DFT results

Calculations on β-B2O3 (space group Cmc21) with r²SCAN+rVV10 yield a mass density of 3.13 g cm⁻³, a ΔE vs. competing phases of -1607 meV per atom and a cohesive energy E_c of 6.81 eV/atom. Measurements on it find a density of 3.11 g/cm³ (B2O3-II). Measurements on B2O3 (phase not stated) find a cohesive energy of 6.467 eV per atom (heats of formation). With GGA-PBE, we obtain for LiBaInSb2 (space group P2/m) a mass density of 5.12 g cm⁻³, a cohesive energy E_c of 2.91 eV/atom and a Fermi-level density of states of 0.01 per eV per atom. Calculations on BaBe2P2 (space group P-3m1, No. 164) with GGA-PBE yield a mass density of 3.84 g cm⁻³, a ΔE vs. competing phases of 131 meV per atom and a cohesive energy E_c of 3.87 eV/atom. Calculations on Cs3MnI5 (space group I4/mcm, No. 140) with r²SCAN+U yield a mass density of 4.08 g cm⁻³ and a ΔE vs. competing phases of -3 meV per atom. Calculations on NaBF4 (space group Pmn21, No. 31) with LDA yield a mass density of 2.78 g cm⁻³. As measured, NaBF4 (orthorhombic, Cmcm) has a density of 2.47 g/cm³. Calculations on K2OsO4 (space group P-62m, No. 189) with r²SCAN yield a mass density of 4.94 g cm⁻³ and a cohesive energy E_c of 4.56 eV/atom. With r²SCAN, we obtain for Na2PdH2 (space group I4/mmm, No. 139) a mass density of 3.69 g cm⁻³, a ΔE vs. competing phases of -38 meV per atom, a cohesive energy E_c of 2.51 eV/atom and a Fermi-level density of states of 0.07 per eV per atom. With r²SCAN+rVV10, we obtain for TlCaI3 (space group Cmcm, No. 63) a mass density of 5.33 g cm⁻³, a ΔE vs. competing phases of -2 meV per atom and a cohesive energy E_c of 3.19 eV/atom. Calculations on Mg7Si2Sb2 (space group Cmm2, No. 35) with r²SCAN+rVV10 yield a mass density of 2.89 g cm⁻³, a ΔE vs. competing phases of 46 meV per atom and a cohesive energy E_c of 2.83 eV/atom. Calculations on Li9Rh7B4 (space group Cmmm, No. 65) with r²SCAN yield a mass density of 5.95 g cm⁻³, a ΔE vs. competing phases of 68 meV per atom, a cohesive energy E_c of 4.19 eV/atom and a Fermi-level density of states of 0.22 per eV per atom. With GGA-PBE, we obtain for half-Heusler LiMgSb (space group F-43m) a mass density of 3.46 g cm⁻³, a ΔE vs. competing phases of 184 meV per atom and a cohesive energy E_c of 2.32 eV/atom. Calculations on Hf2OsB2 (space group P4/mbm, No. 127) (no spin) with GGA-PBE yield a mass density of 14.62 g cm⁻³, a cohesive energy E_c of 7.55 eV/atom and a Fermi-level density of states of 0.31 per eV per atom. Calculations on NaLi2As (space group P63mc) with r²SCAN+rVV10 yield a mass density of 2.47 g cm⁻³, a ΔE vs. competing phases of 32 meV per atom and a cohesive energy E_c of 2.55 eV/atom. Calculations on LaZrN2I (space group Cmcm) with r²SCAN+rVV10 yield a mass density of 5.76 g cm⁻³, a ΔE vs. competing phases of 171 meV per atom and a cohesive energy E_c of 5.95 eV/atom. With r²SCAN, we obtain for Fe4Rh (space group R-3m, No. 166) a mass density of 8.70 g cm⁻³, a cohesive energy E_c of 4.94 eV/atom and a Fermi-level density of states of 0.385 per eV per atom. With r²SCAN, we obtain for K2CuNbSe4 (space group Fddd, No. 70) a mass density of 3.87 g cm⁻³, a ΔE vs. competing phases of 8 meV per atom and a cohesive energy E_c of 3.87 eV/atom. Calculations on Ti2Pd2In (space group P4/mbm, No. 127) with r²SCAN yield a mass density of 8.31 g cm⁻³, a ΔE vs. competing phases of 8 meV per atom and a cohesive energy E_c of 4.53 eV/atom. With r²SCAN+U, we obtain for Ba2CaCuCr2F14 (space group C2/c, No. 15) a mass density of 4.60 g cm⁻³ and a ΔE vs. competing phases of -3 meV per atom. Calculations on Cs6OTeBr2 (space group R3, No. 146) with r²SCAN+rVV10 yield a mass density of 3.78 g cm⁻³, a ΔE vs. competing phases of 142 meV per atom and a cohesive energy E_c of 2.75 eV/atom. Calculations on Zr2NbN2 (space group P4/nmm) with r²SCAN yield a mass density of 7.48 g cm⁻³, a cohesive energy E_c of 7.03 eV/atom and a Fermi-level density of states of 0.42 per eV per atom. Calculations on Dy2CdO4 (space group Fd-3m, No. 227) with r²SCAN yield a mass density of 7.71 g cm⁻³ and a ΔE vs. competing phases of 85 meV per atom. Calculations on Sc3TiVSi3 (space group P-31m) with GGA-PBE yield a mass density of 3.88 g cm⁻³, a ΔE vs. competing phases of 30 meV per atom, a cohesive energy E_c of 5.31 eV/atom and a Fermi-level density of states of 0.66 per eV per atom. With r²SCAN+U, we obtain for Cs7Cr2F11 (space group I4/mmm, No. 139) a mass density of 4.68 g cm⁻³. Calculations on CaMn2As2 (space group I4/mmm, No. 139) with r²SCAN yield a mass density of 4.87 g cm⁻³, a ΔE vs. competing phases of 84 meV per atom and a cohesive energy E_c of 3.69 eV/atom.